Simulation summary

| Formula | Symmetry | Case | Method | Remark | Result |
|---|---|---|---|---|---|
| SiC | F-43m | Bi on Si's site at the antiphase boundary on (110), after sliding sideways from the ideal structure, charge +1 | PBEsol on r²SCAN geometries | not checked against measurements; the reference site may not be converged | segregation energy (on the site nearest the fault plane, negative if bound) -0.758 eV |
| Ru | Fm-3m | Li on Ru's site at the coherent twin boundary on (111) | r2SCAN meta-GGA | not checked against measurements; the reference site may not be converged | segregation energy (on the site nearest the fault plane, negative if bound) -0.008 eV; segregation energy (on the lowest site near the fault, negative if bound) -0.130 eV |